DFT results

| Crystal | Space group | Case | Functional | Remark | E_surf [J m⁻²] |
|---|---|---|---|---|---|
| GaAlN2 | P4/mmm | (110) surface, 12.4 Å film | PET-MAD-S 1.6 (machine-learned potential) | - | 1.3 |
| rhombohedral TlBiTe2 | R-3m | (11-20) facet, 11.2 Å thin film | GGA-PBE | doubtful: it includes the strain energy of another functional's geometry | 0.3 |
| orthorhombic WIrO4 | Cmmm | (1 0 0) facet, 13.2 Å thin film | MACE-MPA-0 (machine-learned potential) | - | 1.1 |
| Sr2CuO3 | Immm | (010) surface, 3.9 Å film | PET-OMat-S (machine-learned potential) | - | 0.8 |